First-principles data

According to DFT (r2SCAN), tetragonal BaOsB (P4/nmm, #129) (wavelength: 1000, thickness: 10) has a color coordinate b* of -1, a CIELAB chroma of 4, a solar absorptance α_s (flat surface) of 66 %, a daylight transmittance at a film thickness of 10 nm of 54 %, a hyperbolic window width ΔE of 0.00 eV and a reflectivity difference ΔR between polarisations at λ = 1000 nm of 12 points.

At the DFT (r2SCAN) level, tetragonal Hf4ZnSi (P4/mcc, #124) (wavelength: 1064, thickness: 10) shows a color coordinate b* of 4, a CIELAB chroma of 4, a solar absorptance α_s (flat surface) of 42 %, a daylight transmittance at a film thickness of 10 nm of 25 %, a hyperbolic window width ΔE of 0.00 eV and a reflectivity difference ΔR between polarisations at λ = 1064 nm of 11 points.

According to DFT (r2SCAN), hexagonal CaPdP (P-6m2, #187) (wavelength: 633, thickness: 10) has a color coordinate b* of 2, a CIELAB chroma of 2, a solar absorptance α_s (flat surface) of 47 %, a daylight transmittance at a film thickness of 10 nm of 54 %, a hyperbolic window width ΔE of 0.62 eV and a reflectivity difference ΔR between polarisations at λ = 633 nm of 28 points.

According to DFT-PBEsol, monoclinic Sr2ThS3 (C2/m, #12) (wavelength: 633, thickness: 200) has a color coordinate b* of -6, a CIELAB chroma of 8, a solar absorptance α_s (flat surface) of 55 %, a daylight transmittance at a film thickness of 200 nm of 5 %, a hyperbolic window width ΔE of 0.00 eV and a reflectivity difference ΔR between polarisations at λ = 633 nm of 4 points.

At the DFT-PBEsol level, NbNiP8 (P-31c) (wavelength: 633, thickness: 10) shows a color coordinate b* of 2, a CIELAB chroma of 3, a solar absorptance α_s (flat surface) of 44 %, a daylight transmittance at a film thickness of 10 nm of 20 %, a hyperbolic window width ΔE of 0.00 eV and a reflectivity difference ΔR between polarisations at λ = 633 nm of 0 points.

At the DFT-PBEsol level, cubic Li2PtSn (F-43m, #216) (wavelength: 633, thickness: 10) shows a color coordinate b* of 45, a CIELAB chroma of 45, a solar absorptance α_s (flat surface) of 25 %, a daylight transmittance at a film thickness of 10 nm of 68 %, a hyperbolic window width ΔE of 0.00 eV and a reflectivity difference ΔR between polarisations at λ = 633 nm of 0 points.

According to DFT (r2SCAN), hexagonal Ca3Pd2PtP3 (P-62m, #189) (wavelength: 865, thickness: 10) has a color coordinate b* of 7, a CIELAB chroma of 7, a solar absorptance α_s (flat surface) of 47 %, a daylight transmittance at a film thickness of 10 nm of 56 %, a hyperbolic window width ΔE of 0.36 eV and a reflectivity difference ΔR between polarisations at λ = 865 nm of 57 points.

At the DFT-PBEsol level, tetragonal LiBiSb2 (P4/mmm, #123) (wavelength: 300, thickness: 10) shows a color coordinate b* of 0.00, a CIELAB chroma of 0.00, a solar absorptance α_s (flat surface) of 9 %, a daylight transmittance at a film thickness of 10 nm of 27 %, a hyperbolic window width ΔE of 0.00 eV and a reflectivity difference ΔR between polarisations at λ = 300 nm of 16 points.